Computed values

compound  space group  functional  net magnetic moment [μB per atom]
Ni7Cu2  C2/m  r²SCAN  0.50
Fe3Ni5  P4/mmm  mBEEF  1.48